Computed values

Crystal & Symmetry & Case & Method & Volume in PBE [Å³ per atom] & Formation energy in PBE [eV per atom] \\
\hline
Ca2Pd8As & P4/mmm & compare: mixture & DFT-PBE & 17.39 & -0.524 \\